DFT results

We ran r2SCAN+rVV10 on amorphous Ga30As5S65 (remark: a learned potential made the glass) and found that its density is 3.186 g/cm³, its Young's modulus is 31.692 GPa, its mean coordination is 2.923, its mean bond length is 2.286 Å and its formation energy is -0.477 eV/atom.
We ran r2SCAN+rVV10 on amorphous Ge26Se40Te34 (remark: a learned potential made the glass) and found that its density is 4.774 g/cm³, its Young's modulus is 17.504 GPa, its mean coordination is 2.540, its mean bond length is 2.508 Å and its formation energy is -0.080 eV/atom.
We ran r2SCAN+rVV10 on non-crystalline Si27.5K11.8O60.8 (remark: a learned potential made the glass; the cells have voids) and found that its density is 2.27 g/cm³.
When non-crystalline arsenic-antimony-selenium (10 at.% As, 21 at.% Sb and 69 at.% Se) is calculated with r2SCAN+rVV10 (remark: a learned potential made the glass), the density is 4.86 g/cm³.